Computed values

tetragonal Zn₂CdMgTe₄ (I4̄), neutral antisite Cd on the Zn sublattice (site 1 of 2), 40-atom cell, from the pure elements
functional: DFT (LDA)
remark: doubtful: it includes the strain energy of another functional's geometry
formation energy: 0.00 eV

orthorhombic ZrSb (Cmcm)
functional: DFT-r2SCAN
lattice parameter a: 3.845 Å
b-axis lattice constant: 10.49 Å
c lattice constant: 14.13 Å

orthorhombic NiFeY₂Ge₄ (Amm2), (010)-oriented surface, 4.1 Å film
functional: DFT-r2SCAN
avg. NN distance r_NN: 2.504 Å
vertical distance between the film's topmost and bottommost nuclei: 3.216 Å
shortest interatomic distance: 2.347 Å

Ag5CuSn2 (Fmm2), neutral Ag vacancy (site 2 of 5), 32-atom cell
functional: DFT-HSE06
density of electronic states g(E) within roughly 0.4 eV on either side of the Fermi level: 0.249 states/eV per atom

hexagonal CuAg₃ (P6₃/mmc), (0001)-oriented surface, 9.1 Å film
functional: WC
density of electronic states g(E) within roughly 0.2 eV on either side of the Fermi level: 0.194 states/eV per atom

tetragonal AgPt₅ (P4/mmm)
functional: DFT-HSE06
density of electronic states g(E) within roughly 0.4 eV on either side of the Fermi level: 0.882 states/eV per atom

trigonal ZnCd₇Se₅Te₃ (P3m1), neutral antisite Te on the Cd sublattice (site 7 of 7), 48-atom cell
functional: DFT-r2SCAN
computed largest eigenvalue gap in the neighborhood of the Fermi level: 0.570 eV
computed ε(lowest unoccupied) − ε(highest occupied): 0.570 eV

orthorhombic AlFe₂MnNb₂ (Cmcm)
functional: MS1
remark: doubtful: it includes the strain energy of another functional's geometry
E_form: -0.25 eV/atom

Ni₆Sc₂Si, slab cut parallel to the (0001) plane, about 11 Å thick (on the ordered crystal's own axes), with Fe for the outermost Ni
functional: DFT-PBEsol
avg. NN distance r_NN: 2.396 Å
thickness between the outermost atoms: 8.959 Å
distance from a substituted site to the nearest host atom in the film: 2.343 Å

trigonal Pd₂P (P31m), neutral H interstitial, 27-atom cell, P-rich
functional: rMS-RPBEl
remark: doubtful: it includes the strain energy of another functional's geometry
formation energy: 0.97 eV

LiFeC2O6 (R-3), F substituting for O, 1 in 24
functional: DFT-PBEsol
remark: not the ground state
net spin magnetization integrated over the cell: 19 μ_B
highest spin moment of any atom: 3.906 μ_B

rhombohedral Al₃GaMg₂O₈ (R3m), neutral vacant Mg site (6-fold site), 56-atom cell
functional: r2SCAN+rVV10
net spin magnetization integrated over the cell: 2 μ_B
highest spin moment of any atom: 0.467 μ_B

CoNiCu2 (P3m1), (11-20) surface, 6.2 Å film
functional: DFT-HSE06
density of electronic states g(E) within roughly 0.2 eV on either side of the Fermi level: 0.218 states/eV per atom
spin polarization near the Fermi level: 0.13 %
highest spin moment of any atom: 2.223 μ_B

In3GaTe3S (Cm)
functional: HISS
remark: doubtful
computed ε(lowest unoccupied) − ε(highest occupied): 0.047 eV

tetragonal Zn₅AuPd₄ (P4/mmm), neutral vacant Zn site (site 2 of 3), 40-atom cell
functional: DFT-r2SCAN
average nearest-neighbor outward relaxation at the defect site: -0.031 Å
greatest distance moved by any host atom: 0.068 Å

Zr₂Ge, slab cut parallel to the (100) plane, about 10 Å thick
functional: DFT-PBEsol
computed energy band gap: 0.00 eV

tetragonal Ga₂CuIr₂MnTi₂ (P4̄m2), Zn-on-Ga substitution, 1 in 8
functional: HSE12s
density of electronic states g(E) within roughly 0.4 eV on either side of the Fermi level: 0.246 states/eV per atom

hexagonal Pd₁₂FeTi₃ (P6̄m2)
functional: DFT-PBEsol
remark: doubtful: the average over energy may be far from the value at the Fermi level itself, and can even change the other way
density of electronic states g(E) within roughly 0.4 eV on either side of the Fermi level: 0.577 states/eV per atom
spin polarization near the Fermi level: -16.47 %

rhombohedral Sn₄Co₃ (R3̄m)
functional: DFT-r2SCAN
density of electronic states g(E) within roughly 0.4 eV on either side of the Fermi level: 0.821 states/eV per atom

tetragonal Pd₃Mn₂ (I4/mmm), Pt-on-Pd substitution (next to 5 Mn and 9 Pd), 6.67% Pt
functional: DFT-r2SCAN
remark: not the ground state
net spin magnetization integrated over the cell: 46.45 μ_B
highest spin moment of any atom: 4.217 μ_B

MgAs2, (001) film, about 8 Å thick, with Sb for the outermost As
functional: DFT (LDA)
ionization potential: 4.61 eV

orthorhombic Hg₂MgSSe₂ (Cmc2₁), (010)-oriented surface, 10.9 Å film
functional: HSE12
ionization potential: 6.38 eV

orthorhombic In₃Rh (Pnma)
functional: PET-OMat-S (machine-learned potential)
volume: 21.4 Å³ per atom

Nb6C3N (R3), neutral C-on-N antisite, 40-atom cell
functional: r2SCAN+D3(BJ)
density of electronic states g(E) within roughly 0.4 eV on either side of the Fermi level: 0.422 states/eV per atom